Simulation summary

When the reaction C4H9S* → C4H8 + SH* at a full inhibitor layer of butanethiol (bound by BuSH → C4H9S* + ½ H2; 6.1 per nm²) on Co(0001) (clean surface) (1.47 nm² cell) is calculated with r²SCAN+rVV10, the d(H–S) of the new bond in the product is 1.39 Å.